{"formula": "Sc3Ni3In", "sg": "Cmcm", "xc": "DFT-r2SCAN", "mean Bader charge (Sc) [e]": 1.48, "mean Bader charge (Ni) [e]": -1.31, "mean Bader charge (In) [e]": -0.52}
{"formula": "Li2Ca7TlN2", "sg": "Cmmm", "xc": "DFT-r2SCAN", "mean Bader basin volume (Li) [Å³]": 5.2, "mean Bader basin volume (Ca) [Å³]": 17.9, "mean Bader basin volume (Tl) [Å³]": 57.3, "mean Bader basin volume (N) [Å³]": 22.9}
{"formula": "CaLaZn₂Si₂", "sg": "P3̄m1", "xc": "DFT-r2SCAN", "field gradient Vzz (Ca) [×10²¹ V/m²]": -0.40, "field gradient's asymmetry (Ca)": 0.00, "quadrupole coupling size (Ca) [MHz]": 0.391, "highest NQR line (Ca) [MHz]": 0.084, "field gradient Vzz (La) [×10²¹ V/m²]": 1.97, "field gradient's asymmetry (La)": 0.00}
{"formula": "Y₃Mg₂Au₃Sn", "sg": "Amm2", "xc": "DFT-r2SCAN", "resistivity times mean free path along worst axis [×10⁻¹⁶ Ω m²]": 38.4}
{"formula": "In2Ga4Sn", "sg": "Cmmm", "xc": "DFT-r2SCAN", "volume [Å³/atom]": 22.0}
{"formula": "VBO3", "sg": "P21/m", "xc": "r2SCAN+U", "elastic constant (C11) [GPa]": 268, "elastic constant (C12) [GPa]": 81.6, "elastic constant (C13) [GPa]": 106, "elastic constant (C22) [GPa]": 316, "elastic constant (C23) [GPa]": 157, "elastic constant (C33) [GPa]": 321}
{"formula": "Nb6PdAu", "sg": "Cmmm", "xc": "DFT-r2SCAN", "electrons per atom (filled shells, Nb 4d)": 4.2, "band centre from the Fermi level (filled shells, Nb 4d) [eV]": -1.97, "electrons per atom (filled shells, Pd 4d)": 9.1, "band centre from the Fermi level (filled shells, Pd 4d) [eV]": -3.92, "electrons per atom (filled shells, Au 5d)": 9.4, "band centre from the Fermi level (filled shells, Au 5d) [eV]": -5.61}
{"formula": "mullite-type PbAlO(BO₃)", "xc": "DFT-r2SCAN", "r2SCAN gap without the coupling [eV]": 3.43}
{"formula": "KInGa₂I₄", "sg": "P2/m", "xc": "r2SCAN+rVV10 shifted to the HSE06 gap", "refractive index at long wavelengths": 2.46, "electronic permittivity": 6.06, "refractive index at 589 nm": 2.81, "birefringence at long wavelengths": 0.008, "birefringence at 589 nm": 0.034, "onset of direct absorption at 1 per μm [eV]": 2.08}
{"formula": "SrOsCl₆", "sg": "R3̄m", "xc": "r2SCAN+rVV10", "energy above hull [meV/atom]": 75, "cohesive energy [eV/atom]": 3.75, "density [g/cm³]": 4.15, "formation energy with spin-orbit coupling [eV/atom]": -1.434}
{"formula": "Nb₂Fe₅AlB₂", "sg": "P4/mbm", "xc": "DFT-r2SCAN", "magnetisation [T]": 0.099, "spin polarisation at Fermi level [%]": 33}
{"formula": "Co₇Pd", "sg": "Fm3̄m", "xc": "DFT-r2SCAN", "plasma frequency [eV]": 6.56, "rms Fermi velocity [×10⁵ m/s]": 4.91, "resistivity times mean free path [×10⁻¹⁶ Ω m²]": 8.28, "spin polarisation of current [%]": 63}